First-principles data

Compound  Space group  System  Functional  Remark  Result
PdAsS  P2_13, no. 198  cell and coordinates from the r²SCAN meta-GGA  r2SCAN + SOC + Boltzmann transport with a constant mean free path  the same calculation in r2SCAN missed its lab check; the mean Hall coefficient's sign depends on the scattering that is assumed  ordinary weak-field Hall coefficient at 295 K (negative if electron-like) 5.16 ×10⁻¹⁰ m³/C
ScNiGe  Pnma  r2SCAN structure, axes b < a < c  LAK + Boltzmann transport with a constant mean free path  the same calculation in r2SCAN missed its lab check; so anisotropic that a polycrystal's value can lie far from the mean  ordinary weak-field Hall coefficient at 295 K (negative if electron-like) (field along a) 3.77 ×10⁻¹⁰ m³/C; ordinary weak-field Hall coefficient at 295 K (negative if electron-like) (field along b) 2.74 ×10⁻¹⁰ m³/C; ordinary weak-field Hall coefficient at 295 K (negative if electron-like) (field along c) 2.05 ×10⁻¹⁰ m³/C; ordinary weak-field Hall coefficient at 295 K (negative if electron-like) (averaged over directions) 2.85 ×10⁻¹⁰ m³/C
LuTe3  Cmcm, no. 63  r2SCAN-optimized geometry with lattice parameters a < c < b  HSE06 + Boltzmann transport with a constant relaxation time  the same calculation in r2SCAN missed its lab check on Hall coefficients for a constant mean free path; without dispersion, so weakly bound layers or chains may lie too far apart; so anisotropic that a polycrystal's value can lie far from the mean; numerically unsure, as it hardly conducts in one direction  ordinary weak-field Hall coefficient at 295 K (negative if electron-like) (field along a) -4.78 ×10⁻¹⁰ m³/C; ordinary weak-field Hall coefficient at 295 K (negative if electron-like) (field along b) 0.613 ×10⁻¹⁰ m³/C; ordinary weak-field Hall coefficient at 295 K (negative if electron-like) (field along c) -7.85 ×10⁻¹⁰ m³/C; ordinary weak-field Hall coefficient at 295 K (negative if electron-like) (averaged over directions) -4.01 ×10⁻¹⁰ m³/C
Zr5Sb3As  P6_3/mcm, no. 193  cell and coordinates from the r²SCAN meta-GGA  r2SCAN + Boltzmann transport with a constant mean free path  this method missed its lab check; a component's sign depends on the scattering that is assumed  ordinary weak-field Hall coefficient at 295 K (negative if electron-like) (field along a) -5.51 ×10⁻¹⁰ m³/C; ordinary weak-field Hall coefficient at 295 K (negative if electron-like) (field along c) 1.17 ×10⁻¹⁰ m³/C; ordinary weak-field Hall coefficient at 295 K (negative if electron-like) (averaged over directions) -3.29 ×10⁻¹⁰ m³/C
Ta6Zn7  R-3m, no. 166  cell and coordinates from the r²SCAN meta-GGA  HSE06 + Boltzmann transport with a constant mean free path  the same calculation in r2SCAN missed its lab check  ordinary weak-field Hall coefficient at 295 K (negative if electron-like) (field along a) -1.18 ×10⁻¹⁰ m³/C; ordinary weak-field Hall coefficient at 295 K (negative if electron-like) (field along c) -33.4 ×10⁻¹⁰ m³/C; ordinary weak-field Hall coefficient at 295 K (negative if electron-like) (averaged over directions) -11.9 ×10⁻¹⁰ m³/C
Cr2B  I4/mcm, no. 140  cell and coordinates from the r²SCAN meta-GGA  r2SCAN + Boltzmann transport with a constant mean free path  this method missed its lab check; the lattice has imaginary phonons at 295 K in one or more functionals; a component's sign depends on the scattering that is assumed; so anisotropic that a polycrystal's value can lie far from the mean  ordinary weak-field Hall coefficient at 295 K (negative if electron-like) (field along a) -2.45 ×10⁻¹⁰ m³/C; ordinary weak-field Hall coefficient at 295 K (negative if electron-like) (field along c) 0.189 ×10⁻¹⁰ m³/C; ordinary weak-field Hall coefficient at 295 K (negative if electron-like) (averaged over directions) -1.57 ×10⁻¹⁰ m³/C
Pt3Al  P4/mbm, no. 127  cell and coordinates from the r²SCAN meta-GGA  HSE06 + Boltzmann transport with a constant mean free path  the same calculation in r2SCAN missed its lab check; the mean Hall coefficient's sign depends on the scattering that is assumed  ordinary weak-field Hall coefficient at 295 K (negative if electron-like) (field along a) -1.51 ×10⁻¹⁰ m³/C; ordinary weak-field Hall coefficient at 295 K (negative if electron-like) (field along c) -0.436 ×10⁻¹⁰ m³/C; ordinary weak-field Hall coefficient at 295 K (negative if electron-like) (averaged over directions) -1.15 ×10⁻¹⁰ m³/C
beta-LuAlB4  -  geometry optimized at the r²SCAN level, axis convention c < a < b  r2SCAN + Boltzmann transport with a constant relaxation time  this method missed its lab check on Hall coefficients for a constant mean free path; so anisotropic that a polycrystal's value can lie far from the mean  ordinary weak-field Hall coefficient at 295 K (negative if electron-like) (field along a) -0.982 ×10⁻¹⁰ m³/C; ordinary weak-field Hall coefficient at 295 K (negative if electron-like) (field along b) 2.72 ×10⁻¹⁰ m³/C; ordinary weak-field Hall coefficient at 295 K (negative if electron-like) (field along c) -5.95 ×10⁻¹⁰ m³/C; ordinary weak-field Hall coefficient at 295 K (negative if electron-like) (averaged over directions) -1.40 ×10⁻¹⁰ m³/C
Ca4Rh3H12  Im-3m  r2SCAN structure  LAK + Boltzmann transport with a constant relaxation time  the same calculation in r2SCAN missed its lab check on Hall coefficients for a constant mean free path; the mean Hall coefficient's sign depends on the scattering that is assumed  ordinary weak-field Hall coefficient at 295 K (negative if electron-like) 0.442 ×10⁻¹⁰ m³/C
Rh2Al9  P2_1/c, no. 14  r²SCAN geometry, a < b < c setting  HSE06 + Boltzmann transport with a constant relaxation time  the same calculation in r2SCAN missed its lab check on Hall coefficients for a constant mean free path  ordinary weak-field Hall coefficient at 295 K (negative if electron-like) (averaged over directions) 3.15 ×10⁻¹⁰ m³/C
Pd5Ga3  Pbam  r2SCAN structure, axes c < a < b  r2SCAN + SOC + Boltzmann transport with a constant relaxation time  the same calculation in r2SCAN missed its lab check on Hall coefficients for a constant mean free path; a component's sign depends on the scattering that is assumed  ordinary weak-field Hall coefficient at 295 K (negative if electron-like) (field along a) 0.601 ×10⁻¹⁰ m³/C; ordinary weak-field Hall coefficient at 295 K (negative if electron-like) (field along b) 0.964 ×10⁻¹⁰ m³/C; ordinary weak-field Hall coefficient at 295 K (negative if electron-like) (field along c) -1.70 ×10⁻¹⁰ m³/C; ordinary weak-field Hall coefficient at 295 K (negative if electron-like) (averaged over directions) -0.045 ×10⁻¹⁰ m³/C
BaTl2  P6_3/mmc, no. 194  cell and coordinates from the r²SCAN meta-GGA  PBEsol + Boltzmann transport with a constant relaxation time  the same calculation in r2SCAN missed its lab check on Hall coefficients for a constant mean free path; the mean Hall coefficient's sign depends on the scattering that is assumed  ordinary weak-field Hall coefficient at 295 K (negative if electron-like) (field along a) -38.2 ×10⁻¹⁰ m³/C; ordinary weak-field Hall coefficient at 295 K (negative if electron-like) (field along c) -41.3 ×10⁻¹⁰ m³/C; ordinary weak-field Hall coefficient at 295 K (negative if electron-like) (averaged over directions) -39.2 ×10⁻¹⁰ m³/C
β-NbPd3  Pmmn  r2SCAN structure, axes c < a < b  PBEsol + Boltzmann transport with a constant relaxation time  the same calculation in r2SCAN missed its lab check on Hall coefficients for a constant mean free path; a component's sign depends on the scattering that is assumed; so anisotropic that a polycrystal's value can lie far from the mean  ordinary weak-field Hall coefficient at 295 K (negative if electron-like) (field along a) 7.37 ×10⁻¹⁰ m³/C; ordinary weak-field Hall coefficient at 295 K (negative if electron-like) (field along b) 2.76 ×10⁻¹⁰ m³/C; ordinary weak-field Hall coefficient at 295 K (negative if electron-like) (field along c) 5.66 ×10⁻¹⁰ m³/C; ordinary weak-field Hall coefficient at 295 K (negative if electron-like) (averaged over directions) 5.26 ×10⁻¹⁰ m³/C
B2 ScRh  Pm-3m  r2SCAN structure  r2SCAN + SOC + Boltzmann transport with a constant relaxation time  the same calculation in r2SCAN missed its lab check on Hall coefficients for a constant mean free path  ordinary weak-field Hall coefficient at 295 K (negative if electron-like) 4.22 ×10⁻¹⁰ m³/C
WAlB  Cmcm  r2SCAN structure, axes c < a < b  LAK + Boltzmann transport with a constant relaxation time  the same calculation in r2SCAN missed its lab check on Hall coefficients for a constant mean free path; a component's sign depends on the scattering that is assumed; so anisotropic that a polycrystal's value can lie far from the mean  ordinary weak-field Hall coefficient at 295 K (negative if electron-like) (field along a) -9.70 ×10⁻¹⁰ m³/C; ordinary weak-field Hall coefficient at 295 K (negative if electron-like) (field along b) -2.46 ×10⁻¹⁰ m³/C; ordinary weak-field Hall coefficient at 295 K (negative if electron-like) (field along c) -6.46 ×10⁻¹⁰ m³/C; ordinary weak-field Hall coefficient at 295 K (negative if electron-like) (averaged over directions) -6.20 ×10⁻¹⁰ m³/C
Lu5Si3C  P6_3/mcm, no. 193  cell and coordinates from the r²SCAN meta-GGA  LAK + Boltzmann transport with a constant relaxation time  the same calculation in r2SCAN missed its lab check on Hall coefficients for a constant mean free path; a component's sign depends on the scattering that is assumed; so anisotropic that a polycrystal's value can lie far from the mean  ordinary weak-field Hall coefficient at 295 K (negative if electron-like) (field along a) 13.6 ×10⁻¹⁰ m³/C; ordinary weak-field Hall coefficient at 295 K (negative if electron-like) (field along c) 4.45 ×10⁻¹⁰ m³/C; ordinary weak-field Hall coefficient at 295 K (negative if electron-like) (averaged over directions) 10.6 ×10⁻¹⁰ m³/C
Sc3PbC  Pm-3m, no. 221  cell and coordinates from the r²SCAN meta-GGA  HSE06 + Boltzmann transport with a constant mean free path  the same calculation in r2SCAN missed its lab check  ordinary weak-field Hall coefficient at 295 K (negative if electron-like) -4.17 ×10⁻¹⁰ m³/C
ScIr3B  Pm-3m, no. 221  -  r2SCAN + Boltzmann transport with electron-phonon scattering  this method missed its lab check on Hall coefficients for a constant mean free path  ordinary weak-field Hall coefficient at 295 K (negative if electron-like) 0.668 ×10⁻¹⁰ m³/C; phonon-limited Hall mobility at 295 K 2.4 cm²/(V s)
Ba5Al5Pb  P-6m2, no. 187  cell and coordinates from the r²SCAN meta-GGA  r2SCAN + SOC + Boltzmann transport with a constant relaxation time  the same calculation in r2SCAN missed its lab check on Hall coefficients for a constant mean free path  ordinary weak-field Hall coefficient at 295 K (negative if electron-like) (field along a) 8.88 ×10⁻¹⁰ m³/C; ordinary weak-field Hall coefficient at 295 K (negative if electron-like) (field along c) -15.9 ×10⁻¹⁰ m³/C; ordinary weak-field Hall coefficient at 295 K (negative if electron-like) (averaged over directions) 0.626 ×10⁻¹⁰ m³/C
YPtSi  Pnma, no. 62  r2SCAN-relaxed structure, b < a < c  LAK + Boltzmann transport with a constant relaxation time  the same calculation in r2SCAN missed its lab check on Hall coefficients for a constant mean free path; a component's sign depends on the scattering that is assumed; so anisotropic that a polycrystal's value can lie far from the mean  ordinary weak-field Hall coefficient at 295 K (negative if electron-like) (field along a) 6.84 ×10⁻¹⁰ m³/C; ordinary weak-field Hall coefficient at 295 K (negative if electron-like) (field along b) 0.650 ×10⁻¹⁰ m³/C; ordinary weak-field Hall coefficient at 295 K (negative if electron-like) (field along c) 4.19 ×10⁻¹⁰ m³/C; ordinary weak-field Hall coefficient at 295 K (negative if electron-like) (averaged over directions) 3.89 ×10⁻¹⁰ m³/C
LiAg  I4_1/amd, no. 141  cell and coordinates from the r²SCAN meta-GGA  LAK + Boltzmann transport with a constant relaxation time  the same calculation in r2SCAN missed its lab check on Hall coefficients for a constant mean free path; the lattice has imaginary phonons at 295 K in one or more functionals; the mean Hall coefficient's sign depends on the scattering that is assumed  ordinary weak-field Hall coefficient at 295 K (negative if electron-like) (field along a) 0.030 ×10⁻¹⁰ m³/C; ordinary weak-field Hall coefficient at 295 K (negative if electron-like) (field along c) 0.037 ×10⁻¹⁰ m³/C; ordinary weak-field Hall coefficient at 295 K (negative if electron-like) (averaged over directions) 0.032 ×10⁻¹⁰ m³/C
Zr5AgSb3  P63/mcm  r2SCAN structure  r2SCAN + Boltzmann transport with a constant mean free path  this method missed its lab check; so anisotropic that a polycrystal's value can lie far from the mean  ordinary weak-field Hall coefficient at 295 K (negative if electron-like) (field along a) -1.93 ×10⁻¹⁰ m³/C; ordinary weak-field Hall coefficient at 295 K (negative if electron-like) (field along c) -28.2 ×10⁻¹⁰ m³/C; ordinary weak-field Hall coefficient at 295 K (negative if electron-like) (averaged over directions) -10.7 ×10⁻¹⁰ m³/C
CaPt2Ge2  P4/nmm  r2SCAN structure  r2SCAN + Boltzmann transport with a constant mean free path  this method missed its lab check; the mean Hall coefficient's sign depends on the scattering that is assumed; the bands' parts of the mean Hall coefficient nearly cancel, so unequal scattering could change even its sign; so anisotropic that a polycrystal's value can lie far from the mean  ordinary weak-field Hall coefficient at 295 K (negative if electron-like) (field along a) 0.732 ×10⁻¹⁰ m³/C; ordinary weak-field Hall coefficient at 295 K (negative if electron-like) (field along c) -0.053 ×10⁻¹⁰ m³/C; ordinary weak-field Hall coefficient at 295 K (negative if electron-like) (averaged over directions) 0.470 ×10⁻¹⁰ m³/C
HfVP  Pnma  r2SCAN structure, axes b < a < c  r2SCAN + SOC + Boltzmann transport with a constant mean free path  the same calculation in r2SCAN missed its lab check; a component's sign depends on the scattering that is assumed  ordinary weak-field Hall coefficient at 295 K (negative if electron-like) (field along a) 1.90 ×10⁻¹⁰ m³/C; ordinary weak-field Hall coefficient at 295 K (negative if electron-like) (field along b) 1.22 ×10⁻¹⁰ m³/C; ordinary weak-field Hall coefficient at 295 K (negative if electron-like) (field along c) -4.27 ×10⁻¹⁰ m³/C; ordinary weak-field Hall coefficient at 295 K (negative if electron-like) (averaged over directions) -0.383 ×10⁻¹⁰ m³/C